Computed values

formula, symmetry, case, functional, remark, result
Nb4AlN5, C2/m, -1% biaxial strain in the (100) plane, r²SCAN, -, V/N 10.3 Å3/atom
tetragonal CsO2, -, -, r²SCAN, -, minimum optical phonon frequency ω_min at the Γ point (imaginary modes negative) 135.5 cm^-1
VTaTe4, P2/m, -, PET-OMat-S (machine-learned potential), doubtful: it relaxed to a cell whose proportions differ from the given one's by over 8%, E_f -0.34 eV atom⁻¹
Ga2Al3P3As2, R3m, -, GGA-PBE, -, calculated bandgap energy 1.20 eV